DFT results

The neutral titanium vacancy (next to 8 Al, 1 Ta and 3 Ti) in intermetallic Ti₅TaAl₆ in Cmmm, #65 (simulation box of 36 atoms) was studied in optB88-vdW, where its D(E) averaged from about 0.4 eV below to about 0.4 eV above EF equals 0.815 states/eV per atom. Sc substituting for Ta in 2H-TaSe2 in P63/mmc (1 in 8) was studied in HSE06+D3(BJ) (remark: doubtful: the cells may differ in a second way, such as a distortion that only some of them made, so their differences needn't come from the stated change), where its D(E) averaged from about 0.4 eV below to about 0.4 eV above EF equals 0.289 states/eV per atom. Within PBEsol, BaGaP₂O₈ in P3̄, #147 is found to have a D(E) averaged from about 0.4 eV below to about 0.4 eV above EF of 0.663 states/eV per atom. intermetallic IrRh₆Co₇ in P3m1, #156 was studied in LDA, where its D(E) averaged from about 0.4 eV below to about 0.4 eV above EF equals 1.345 states/eV per atom, its spin polarization near EF equals -1.68 % and its maximum local spin moment equals 1.643 μB. Within HSE12s, Pt substituting for Pd in PdAu4Al in Amm2 (1 in 6) is found to have a D(E) averaged from about 0.4 eV below to about 0.4 eV above EF of 0.278 states/eV per atom. Pb substituting for In (site 2 of 2) in CaIn2SnTe4 in P2/m (1 in 8) was studied in r2SCAN, where its D(E) averaged from about 0.4 eV below to about 0.4 eV above EF equals 0.385 states/eV per atom. A neutral Zr vacancy (6-fold site) in Zr4AuN3 in P63/mmc (48-atom cell) was studied in PBEsol, where its D(E) averaged from about 0.4 eV below to about 0.4 eV above EF equals 0.452 states/eV per atom. Neutral oxygen at an interstitial site in intermetallic HfRh₆Ga in P4/mmm, #123 (simulation box of 32 atoms) was studied in r2SCAN, where its D(E) averaged from about 0.4 eV below to about 0.4 eV above EF equals 0.718 states/eV per atom. Copper at the gold position (4-fold site) in lanthanum palladium gold germanide La₂PdAu₃Ge₄ in C222, #21 (1 of 9 replaced) was studied in HSE06, where its D(E) averaged from about 0.4 eV below to about 0.4 eV above EF equals 0.333 states/eV per atom. HfTiIr₂Co₂Zn₂ in P4̄m2, #115 was studied in HISS, where its D(E) averaged from about 0.4 eV below to about 0.4 eV above EF equals 0.094 states/eV per atom. Within PBEsol, intermetallic Ti₂Ta₂Ru₃Cu in R3m, #160 is found to have a D(E) averaged from about 0.4 eV below to about 0.4 eV above EF of 0.756 states/eV per atom. Within r2SCAN+rVV10, intermetallic ZnCu₂Ag₁₂ in Immm, #71 is found to have a D(E) averaged from about 0.4 eV below to about 0.4 eV above EF of 0.266 states/eV per atom. Within BLYP, a neutral Pd-on-W antisite in Mg2WPd9 in P4/mmm (48-atom cell) is found to have a D(E) averaged from about 0.4 eV below to about 0.4 eV above EF of 0.786 states/eV per atom. Germanium at the tin position (site 5 of 5) in intermetallic Zr₄NbNi₅Sn₅ in R3m, #160 (1 of 15 replaced) was studied in r2SCAN, where its D(E) averaged from about 0.4 eV below to about 0.4 eV above EF equals 0.300 states/eV per atom. Within vdW-DF3-opt2, neutral hydrogen at an interstitial site in La₈As₃PS₄ in R3̄m, #166 (simulation box of 32 atoms) is found to have a D(E) averaged from about 0.4 eV below to about 0.4 eV above EF of 0.363 states/eV per atom. Within HSE06, intermetallic Nb₇Mo in P4/mmm, #123 is found to have a D(E) averaged from about 0.4 eV below to about 0.4 eV above EF of 1.073 states/eV per atom. Within HSE06, iron at the tin position in intermetallic Mn₂CoSn in F4̄3m, #216 (with 25% iron) (remark: doubtful: the run may have ended in a false, metastable or unconverged electronic or spin state) is found to have a D(E) averaged from about 0.4 eV below to about 0.4 eV above EF of 0.255 states/eV per atom, a spin polarization near EF of -22.75 %, a cell spin magnetic moment of 45.97 μB and a maximum local spin moment of 4.694 μB. nine-layer rhombohedral BaRuO₃ was studied in HISS, where its D(E) averaged from about 0.4 eV below to about 0.4 eV above EF equals 0.263 states/eV per atom. LaY2Al9 in C2/m was studied in optB88-vdW, where its D(E) averaged from about 0.4 eV below to about 0.4 eV above EF equals 0.496 states/eV per atom. the yttrium indium oxide Y₄In₂O in P2₁/m, #11 was studied in PBEsol, where its D(E) averaged from about 0.4 eV below to about 0.4 eV above EF equals 0.705 states/eV per atom. Au2Ag7 in P-62m was studied in optB88-vdW, where its D(E) averaged from about 0.4 eV below to about 0.4 eV above EF equals 0.268 states/eV per atom. Neutral nitrogen at an interstitial site in niobium germanide Nb₂Ge in I4/mcm, #140 (simulation box of 24 atoms) was studied in HSE06, where its D(E) averaged from about 0.4 eV below to about 0.4 eV above EF equals 0.495 states/eV per atom. intermetallic Sr₂CaPt₇Al₂ in R3̄m, #166 was studied in N12, where its D(E) averaged from about 0.4 eV below to about 0.4 eV above EF equals 0.395 states/eV per atom. intermetallic Mg₂FeCu₇In₂ in P2₁, #4 (middle pair) was studied in HSE06, where its D(E) averaged from about 0.4 eV below to about 0.4 eV above EF equals 0.341 states/eV per atom, its spin polarization near EF equals -2.42 %, its cell spin magnetic moment equals 5.861 μB and its maximum local spin moment equals 3.167 μB. The neutral aluminum vacancy in intermetallic Mg₂CoAl₃ in P6₃/mmc, #194 (simulation box of 36 atoms) was studied in HSE06, where its D(E) averaged from about 0.4 eV below to about 0.4 eV above EF equals 0.372 states/eV per atom. Tin at the aluminum position (10-fold site) in intermetallic NiAl₅ in I4/mcm, #140 (1 of 40 replaced) was studied in PBEsol, where its D(E) averaged from about 0.4 eV below to about 0.4 eV above EF equals 0.290 states/eV per atom. Within r2SCAN, the neutral carbon vacancy in Ti₂TaC₂N in P3̄m1, #164 (simulation box of 24 atoms) is found to have a D(E) averaged from about 0.4 eV below to about 0.4 eV above EF of 0.338 states/eV per atom. the barium silver gold antimonide Ba₂AgAu₄Sb₃ in C222, #21 was studied in MS-PBEl, where its D(E) averaged from about 0.4 eV below to about 0.4 eV above EF equals 0.308 states/eV per atom. The neutral tantalum vacancy (site 1 of 2) in zirconium tantalum carbide ZrTa₃C₄ in Pmmm, #47 (simulation box of 32 atoms) was studied in HSE06 (remark: doubtful), where its D(E) averaged from about 0.4 eV below to about 0.4 eV above EF equals 0.201 states/eV per atom. Cd substituting for Ru in RuO2 in P42/mnm (12.5% Cd) was studied in GAM (remark: doubtful: the average over energy may be far from the value at the Fermi level itself, and can even change the other way), where its D(E) averaged from about 0.4 eV below to about 0.4 eV above EF equals 0.639 states/eV per atom. La₂Ni₂GeAs in P6̄m2, #187 was studied in MS-PBEl, where its D(E) averaged from about 0.4 eV below to about 0.4 eV above EF equals 0.686 states/eV per atom. The neutral calcium vacancy in calcium palladium copper phosphide Ca₂Pd₂Cu₄P₅ in I4/mmm, #139 (simulation box of 26 atoms) was studied in r2SCAN, where its D(E) averaged from about 0.4 eV below to about 0.4 eV above EF equals 0.336 states/eV per atom.